| Compound | Case | Functional | Mean length of the Ir-Ir bonds anchoring it to the surface, before the kick [angstrom] | Mean length of its O-Ir bonds to the surface before the kick [angstrom] | Ir-O interatomic distance within the group, before the kick [angstrom] | Q_Bader(group) before recoil [e] | Bader effective charge of the struck iridium atom before momentum transfer [e] | Average net atomic charge (Bader) per Ir atom bonded to it before the recoil is applied [e] |
|---|---|---|---|---|---|---|---|---|
| Ir(111), with a quarter layer of O in fcc hollows (2×2) | recoil ejection of IrO from the surface, kick along the outward normal to the group IrO as a whole with ligands that it shared with its neighbours, which has 9 Ir-Ir and 2 O-Ir bonds to the surface and whose Ir lies 1.22 Å below the highest atom, 1.02 nm² cell at 0 K | DFT-r2SCAN | 2.72 | 2.04 | 2.04 | -0.57 | 0.21 | 0.09 |